Simulation summary

Crystal	Space group	Method	Surface energy [J/m2]
(210) WRu2Be surface	Fm-3m	r2SCAN	3.4